DFT (r2SCAN) run on Rh segregant at the Σ3 (112)[1-10] STGB in bcc Mo, A = 0.73 nm² per solute (remark: this method missed its lab check) finished: segregation energy at the most stable site, relative to a substitutional site in bulk Mo (negative = favorable segregation) = -0.55 eV